First-principles data

## S substituting for Al at the Σ7 (321)[-111] symmetric tilt grain boundary in CsCl-type RuAl, substituting for Al 2.9 Å from the boundary plane, one solute atom per 1.00 nm²
r²SCAN results
remark: not checked against measurements
segregation energy E_seg (zero: solute substituting in bulk RuAl, negative: bound): -0.21 eV